Computed values

Task: estimate the r²SCAN result for RbPbIO6 in P6322.
Answer: principal component of the electric field gradient at the rubidium site -4.98 ×10²¹ V/m², asymmetry parameter of the electric field gradient at Rb 0.00, Rb NQCC (absolute value) 16.1 MHz, highest NQR transition frequency for Rb 8.04 MHz, principal component of the electric field gradient at the lead site 18.1 ×10²¹ V/m² and asymmetry parameter of the electric field gradient at Pb 0.00

Q: What does r2SCAN+rVV10 give for monoclinic KAgYBr$_6$ in C2, monoclinic?
A: The principal component of the electric field gradient at the potassium site is -0.49 ×10²¹ V/m², the asymmetry parameter of the electric field gradient at K is 0.27, the K NQCC (absolute value) is 0.708 MHz, the highest NQR transition frequency for K is 0.358 MHz, the principal component of the electric field gradient at the silver site is -7.09 ×10²¹ V/m² and the asymmetry parameter of the electric field gradient at Ag is 0.00.

Task: estimate the r²SCAN result for monoclinic Ra$_2$AcTaO$_6$ in C2/m, monoclinic.
Answer: principal component of the electric field gradient at the radium site -9.91 ×10²¹ V/m², asymmetry parameter of the electric field gradient at Ra 0.86, principal component of the electric field gradient at the actinium site -10.1 ×10²¹ V/m², asymmetry parameter of the electric field gradient at Ac 0.70, principal component of the electric field gradient at the tantalum site -1.29 ×10²¹ V/m² and asymmetry parameter of the electric field gradient at Ta 0.78

Task: estimate the r2SCAN+rVV10 result for orthorhombic La$_3$SnTe$_2$ in Immm, orthorhombic.
Answer: principal component of the electric field gradient at the tin site 3.66 ×10²¹ V/m², asymmetry parameter of the electric field gradient at Sn 0.69, principal component of the electric field gradient at the tellurium site -2.11 ×10²¹ V/m² and asymmetry parameter of the electric field gradient at Te 0.75

Q: What does r²SCAN give for cubic Sc$_7$Sb in Fm$\bar{3}$m, cubic?
A: The principal component of the electric field gradient at the antimony site is 0.00 ×10²¹ V/m².

Task: estimate the r²SCAN result for costibite (CoSbS).
Answer: principal component of the electric field gradient at the cobalt site 1.73 ×10²¹ V/m², asymmetry parameter of the electric field gradient at Co 0.91, Co NQCC (absolute value) 17.5 MHz, highest NQR transition frequency for Co 3.43 MHz, principal component of the electric field gradient at the antimony site 37.2 ×10²¹ V/m² and asymmetry parameter of the electric field gradient at Sb 0.21

Task: estimate the r²SCAN result for tetragonal Hf$_3$Pd$_4$Bi$_2$Sb$_2$ in I$\bar{4}$2m, tetragonal.
Answer: principal component of the electric field gradient at the bismuth site 9.43 ×10²¹ V/m², asymmetry parameter of the electric field gradient at Bi 0.01, Bi NQCC (absolute value) 96.2 MHz, highest NQR transition frequency for Bi 16.0 MHz, principal component of the electric field gradient at the antimony site -7.55 ×10²¹ V/m² and asymmetry parameter of the electric field gradient at Sb 0.09

Q: What does r²SCAN give for tetragonal YPt$_2$Sn$_2$ in P4/nmm, tetragonal?
A: The principal component of the electric field gradient at the yttrium site is 2.19 ×10²¹ V/m² and the asymmetry parameter of the electric field gradient at Y is 0.00.

Q: What does r2SCAN+rVV10 give for monoclinic C$_2$H$_6$CsNO$_4$S$_2$ in P2$_1$/c, monoclinic?
A: The principal component of the electric field gradient at the cesium site is -6.57 ×10²¹ V/m², the asymmetry parameter of the electric field gradient at Cs is 0.31, the Cs NQCC (absolute value) is 0.545 MHz, the highest NQR transition frequency for Cs is 0.116 MHz, the principal component of the electric field gradient at the nitrogen site is 8.40 ×10²¹ V/m² and the asymmetry parameter of the electric field gradient at N is 0.65.

Q: What does r²SCAN give for LiAcPt2Ge2 in P-3m1?
A: The principal component of the electric field gradient at the germanium site is 5.40 ×10²¹ V/m², the asymmetry parameter of the electric field gradient at Ge is 0.00, the Ge NQCC (absolute value) is 25.6 MHz and the highest NQR transition frequency for Ge is 4.26 MHz.

Q: What does r²SCAN give for MgPd6As2 in C2/m?
A: The principal component of the electric field gradient at the magnesium site is 1.84 ×10²¹ V/m², the asymmetry parameter of the electric field gradient at Mg is 0.99, the Mg NQCC (absolute value) is 8.83 MHz, the highest NQR transition frequency for Mg is 2.34 MHz, the principal component of the electric field gradient at the arsenic site is -5.51 ×10²¹ V/m² and the asymmetry parameter of the electric field gradient at As is 0.90.

Task: estimate the r²SCAN result for monoclinic Ag$_2$In$_2$Ga in C2/m, monoclinic.
Answer: principal component of the electric field gradient at the silver site 6.54 ×10²¹ V/m², asymmetry parameter of the electric field gradient at Ag 0.76, principal component of the electric field gradient at the indium site -6.97 ×10²¹ V/m², asymmetry parameter of the electric field gradient at In 0.82, In NQCC (absolute value) 130 MHz and highest NQR transition frequency for In 20.5 MHz

Q: What does r²SCAN give for monoclinic CuGaGe$_{13}$Si$_{17}$ in Pm, monoclinic?
A: The principal component of the electric field gradient at the copper site is 7.42 ×10²¹ V/m², the asymmetry parameter of the electric field gradient at Cu is 0.60, the Cu NQCC (absolute value) is 39.5 MHz, the highest NQR transition frequency for Cu is 20.9 MHz, the principal component of the electric field gradient at the gallium site is 9.56 ×10²¹ V/m² and the asymmetry parameter of the electric field gradient at Ga is 0.86.

Task: estimate the r²SCAN result for orthorhombic Ho$_2$ReB$_6$ in Pbam, orthorhombic.
Answer: principal component of the electric field gradient at the rhenium site 10.6 ×10²¹ V/m², asymmetry parameter of the electric field gradient at Re 0.27, Re NQCC (absolute value) 497 MHz and highest NQR transition frequency for Re 147 MHz

Q: What does r²SCAN give for tetragonal Hf$_3$TcRu$_2$ in P4/mmm, tetragonal?
A: The principal component of the electric field gradient at the technetium site is 3.35 ×10²¹ V/m², the asymmetry parameter of the electric field gradient at Tc is 0.00, the Tc NQCC (absolute value) is 10.4 MHz, the highest NQR transition frequency for Tc is 1.74 MHz, the principal component of the electric field gradient at the ruthenium site is -1.97 ×10²¹ V/m² and the asymmetry parameter of the electric field gradient at Ru is 0.00.

Q: What does r²SCAN give for orthorhombic Sr$_3$Ga$_2$SnSi in Imm2, orthorhombic?
A: The principal component of the electric field gradient at the tin site is -7.90 ×10²¹ V/m², the asymmetry parameter of the electric field gradient at Sn is 0.43, the principal component of the electric field gradient at the silicon site is 2.20 ×10²¹ V/m² and the asymmetry parameter of the electric field gradient at Si is 0.83.